When MoBr4 + SiCl2 → Mo(SiBrCl2)Br3 (insertion, gas phase) is calculated with ωB97X-D3(BJ), the Mo···Br distance for the cleaved bond in the product is 3.79 angstrom, the Mayer bond order of the broken Mo-Br bond in the product is 0.06, the Mo-Si distance in the product (new bond) is 2.43 angstrom, the Mayer bond order of the new Mo-Si bond in the product is 1.02, the Si-Br distance in the product (new bond) is 2.20 angstrom and the Mayer bond order of the new Si-Br bond in the product is 1.18.